{"formula": "BaMg2O8P2", "sg": "P21/c, monoclinic", "xc": "r2SCAN, of the electrons alone, at long wavelengths", "refractive index": 1.551, "double refraction": 0.007}
{"formula": "CaF3Li", "sg": "Pm-3m, cubic", "xc": "r2SCAN, of the electrons alone, at long wavelengths", "refractive index": 1.525, "double refraction": 0.000}